Simulation summary

formula; space group; system; theory; remark; result
hydroxylated α-Al2O3(0001) surface with 15.3 bridging OH groups per nm²; -; "surface Al atom (bonded to 5 O, and to F of the adsorbate; 1.3 Å below the adsorbate-free surface's top heavy atom) beside reacted PF5 (split into F4HOP (with OH from the slab, with no bond to the surface) and F (on Al)), areal coverage of 0.73 per square nanometer"; r²SCAN on r²SCAN+rVV10 geometries; other products may be lower; "Bader atomic charge q(Al) in the electronic ground state 2.52 e; Bader charge on Al in the core-hole state, including the charge of the hole 3.00 e"
Ca5Si3; I4/mcm, no. 140; DFT-r2SCAN optimised crystal structure; r²SCAN + Boltzmann transport with a constant mean free path; "not checked against measurements; the structure isn't fully relaxed"; "transverse orbital magnetoresistance Δρ/ρ at Bλ = 100 T nm (averaged over three axes) 2.6 %; transverse orbital magnetoresistance Δρ/ρ at Bλ = 1000 T nm (averaged over three axes) 110 %; orbital magnetoresistance with field parallel to current (average of three axes, B times mean free path = 100 T nm) 0.62 %; orbital magnetoresistance with field parallel to current (average of three axes, B times mean free path = 1000 T nm) 7.2 %"
non-crystalline InGaZnO4; -; "Ga atom (bonded to 4 O and 1 H; to 4 O without the defect; 1.80 Å from the defect) at interstitial H (charge -1; as H on metal; nearest metals Zn at 1.8 Å, Ga at 1.8 Å, In at 2.1 Å, In at 2.7 Å and Zn at 3.1 Å)"; r²SCAN; "such values missed their lab check; a learned potential made the glass; usually not the lowest form at this charge; the sign means little, as η is near 1"; "gallium-71 quadrupolar coupling C_Q 14.0 MHz; ηQ 0.95"
MoP; P-6m2, no. 187; freestanding [2-1-10]-oriented nanowire, 0.95 nm in diameter,, modeled as a periodic Mo8P8 cell of 16 atoms; RPBE on rescaled r²SCAN geometries; not checked against measurements; "energy ΔE above the bulk crystalline phase (T = 0 K) 0.827 eV atom⁻¹; effective surface energy γ_eff at 0 K (excess energy per nominal area) 2.16 J m-2"
short-circuited thin-film capacitor of (001)-oriented P4mm BaTiO3 contacted by the SrO planes of two SrRuO3(001) electrodes; -; 9 cation planes thick, ending in TiO2, cubic perovskite SrRuO3 strained to fit the film, abrupt single-domain model, polarity named as it started; LDA on r²SCAN+rVV10 geometries; "not checked against measurements; the film is so thin that its interfaces distort its middle; the film lost most of its polarization as it relaxed"; E⊥ in the film (normal to the film plane, negative if opposing P) -0.5 MV/cm
trimethylsilylated α-cristobalite SiO2(101) (2.4 OSiMe3/nm², 2.4 OH/nm²); -; "C atom (in C6H10; bonded to 2 C, and to Si of the surface) of reacted 3-hexyne (turned into C7H13 (with CH3 from the slab, on Si)), areal coverage of 0.61 per square nanometer"; r²SCAN ΔSCF on r²SCAN+rVV10 geometries; "not checked against measurements; one of several forms of this termination; other products may be lower"; "core-level C 1s binding-energy shift (relative to C bonded to 2 C in gaseous hexyne) -1.61 eV; initial-state part of the C 1s shift (relative to C bonded to 2 C in gaseous hexyne) -0.26 eV; final-state (screening) part of the C 1s shift (relative to C bonded to 2 C in gaseous hexyne) -1.35 eV"
bare W(110); -; "reaction Hf(OtBu)4 → C16H35HfO4* + H* (by C-H scission; Hf(OtBu)4 = tetrakis(tert-butoxo)hafnium) at a full inhibitor layer of butanal (bound by butanal → C4H7O* + ½ H2; 4.0 per nm²), less one molecule per cell,, 1.48 nm² cell, gas at 10 Pa"; transition-state theory on r²SCAN+rVV10; "not checked against measurements; with estimated vibrations"; "Arrhenius Ea of the reaction from the adsorbed state at 250 °C 0.71 eV; log10 of the pre-exponential factor for the reaction from the adsorbed state in s⁻¹ at 250 °C 9.7; log k (base 10, k in s⁻¹) for the surface reaction from the adsorbed state at 250 °C 2.9; lg(k_rev/s⁻¹), T = 250 °C 4.6; log10 of the reactive sticking coefficient at 250 °C -8.0"
MoC; P-6m2, no. 187; point defect Al_Mo; r²SCAN; -; "Bader charge on Al 2.34 e; local magnetic moment on Al 0.0 μB; V_rel -0.4 Å3; d_min(Al-C) 2.25 angstrom; d_min(Al-Mo) 2.78 angstrom"
clean Al(111); -; "Cl atom (bonded to Ti; one of 2 alike) of intact adsorbed TiCl4, areal coverage of 0.91 per square nanometer"; RPBE ΔSCF on r²SCAN+rVV10 geometries; its lab check passed, but had no case like this; Cl 2p3/2 core-electron binding energy (CEBE) from EF on a scale anchored to one measured line 198.03 eV
bare Cu(111); -; "reaction Ta(NMe2)5 → C10H29N5Ta* + H* (by C-H scission; Ta(NMe2)5 = pentakis(dimethylamido)tantalum) at a full inhibitor layer of acetic acid (bound by AcOH → C2H3O2* + ½ H2; 6.7 per nm²), 1.48 nm² cell"; r²SCAN+rVV10; "not checked against measurements; a higher saddle may lie on the way; the inhibitors move aside, over an unknown barrier"; "ETS − E(separated reactants) 2.11 eV; ETS − EIS, with the adsorbed state as initial state (IS) 2.71 eV; change in transition-state energy due to the inhibitor (inhibited − uninhibited, most favorable site on each) 2.76 eV"
gaseous Si(OMe)3(OPh); -; name: trimethoxy(phenoxy)silane; B2GP-PLYP-D3(BJ)//ωB97X-D3(BJ); not checked against measurements; "vertical ionization energy 8.46 eV; adiabatic ionization energy 7.96 eV"
a-Ga-Zn-O (cation ratio Ga:Zn = 5:1); -; Ga atom (bonded to 4 O at 1.83 to 1.86 Å) (the lower in coupling of 2 such), sample 2, generated by quenching, no defect introduced; r²SCAN with semicore states; "such values missed their lab check; a learned potential made the glass"; gallium-71 quadrupolar coupling C_Q 10.5 MHz
bare Pt(111); -; one impact of a neutral 6.8 eV Xe atom, incident at 30° from the normal, on a line that passes 1.76 Å from Pt at the top and 1.02 Å from Pt at the top, slab at 0 K, depths below the host's highest atom, negative above it; r²SCAN molecular dynamics; one trajectory, not a mean; "kinetic energy of the target slab 113.7 fs into the simulation 1.29 eV; kinetic energy of the target slab 149.7 fs into the simulation 1.93 eV; kinetic energy of the target slab 215.7 fs into the simulation 1.44 eV; kinetic energy of the target slab 245.7 fs into the simulation 1.16 eV; kinetic energy of the target slab 275.7 fs into the simulation 1.19 eV; kinetic energy of the target slab 335.7 fs into the simulation 1.97 eV"
second saddle point along the reaction coordinate for Ge–Si cleavage by OH⁻ in water (SiGe modeled as a Ge(OH)2F-SiH3 cluster); -; "3 further explicit waters, etchant at 1 mol/L, associative path; at this point: Ge-Si breaks and H transfer"; ωB97M-V/SMD//B3LYP-D4; -; "Wiberg bond index of the Ge–Si bond to the leaving group 0.09; charge of the central Ge in Knizia's intrinsic atomic orbital scheme 1.80 e; partial charge on the leaving silicon from intrinsic atomic orbital analysis -0.27 e"
amorphous In-Ga-Zn oxide (In:Ga:Zn = 2:1:2); -; "In atom (bonded to 6 O; 3.51 Å from the defect) at an O vacancy holding two H (charge 0; as two H on metals; the missing O was bonded to 1 In, 1 Ga and 2 Zn; nearest metals Zn at 2.0 Å, Zn at 2.0 Å, Ga at 2.5 Å, In at 2.8 Å and Zn at 3.1 Å)"; HSE06 on r²SCAN geometries; "such values missed their lab check, which had only other elements; a learned potential made the glass; includes a lasting rearrangement of the glass"; ¹¹⁵In NMR quadrupolar coupling parameter C_Q 204 MHz
RhSi; P213, no. 198; random distribution of silicon vacancies, 12% of Si sites, equivalent to 6.2 per 100 total lattice sites, no thermal vibrations, isotropic average; PBEsol + Kubo-Greenwood; "not checked against measurements; unreliable and perhaps mostly an artifact, as the method gives even the perfect crystal a sizable resistivity; the host has few or slow carriers, so it may be off severalfold"; "residual resistivity ρ0 143 micro-ohm cm; ρ_res/c (c = defect concentration) 23 μΩ cm per % of sites"
amorphous InGaZnO_x (In/Ga/Zn molar ratio 10/1/1); -; "O atom (bonded to 4 In; to 3 In without the defect; 2.66 Å from the defect) at interstitial H (charge -1; as H on metal; nearest metals In at 1.8 Å, In at 2.1 Å, In at 2.8 Å, In at 2.8 Å and In at 2.8 Å)"; HSE06 on r²SCAN geometries; "such values missed their lab check; a learned potential made the glass; usually not the lowest form at this charge"; C_Q (e²qQ/h) of ¹⁷O 3.06 MHz
hydroxylated monoclinic HfO2(001), with 7.6 bridging OH per nm²; -; band of the umbrella of CH3 bonded to Si (3 modes per cell) at the reacting site after the step O-H* + SiMe3(NMe2) → O-SiMe3* + HNMe2, 1.1 nm² cell; rev-vdW-DF2; "such values missed their lab check in r2SCAN+rVV10; the product may have lower forms"; ω_harm (intensity-weighted mean) 1227 cm⁻¹
gas-phase dissociation Si(nPr)F2 → SiF2 + nPr; -; -; ωB97M-V//ωB97X-D3(BJ); not checked against measurements; bond dissociation energy at 0 K 1.47 eV
BaNi2Ge2; I4/mmm, no. 139; DFT-r2SCAN optimised crystal structure; r²SCAN + Boltzmann transport with a constant mean free path; "this method missed its lab check; so anisotropic that a polycrystal's value can lie far from the mean"; "Hall carrier density at 295 K from the absolute value of the average Hall coefficient 4.58 ×10²² cm⁻³; Hall mobility μH at 295 K per nanometer of mean free path 0.999 cm2/V·s"
Ge–O scission by HF2⁻(aq) in the Ge(OH)3-OSi(OH)3 cluster representing the oxide of SiGe; -; with 3 extra explicit water molecules and 1 M etchant, via an associative route; r²SCAN-D4/SMD//B3LYP-D4; "this method missed its lab check; the change with temperature is unreliable"; log10 of the reaction rate per bond in 1/s from the Eyring equation at 80 °C with 1 M etchant 8.6
D022 NbPd3; I4/mmm; -; r²SCAN + Boltzmann transport; this method missed its lab check; "phonon-limited electron mean free path at 295 K along the a axis, calculated as ρλ divided by the phonon-limited resistivity 10.4 nm; c-axis electron mean free path at 295 K, ρλ/ρph 9.84 nm; current-weighted electron mean free path along the a axis at 295 K 12.2 nm; current-weighted electron MFP along c at 295 K 12.2 nm"
Si(001)-2×1 with all other surface sites capped by Cl; -; band of the Se-H stretch of SeH bonded to Si (one mode per cell) at the reacting site after the step H2Se(g) → SeH* + H* (at the two atoms of one dimer (bare Si and bare Si)), lateral cell size 2.4 nm²; PBEsol; the product may have lower forms; average length of the stretching bonds 1.491 angstrom
N on O's site in amorphous In-Ga-Zn oxide (In:Ga:Zn = 1:4:1); -; at an O site originally bonded to Ga at 1.87 Å, Ga at 2.10 Å, In at 2.18 Å; HSE06; "a learned potential made the glass; not checked against measurements, and a related check on crystals missed; one site in one model"; (+1/-1) thermodynamic transition level above the valence band edge 1.93 eV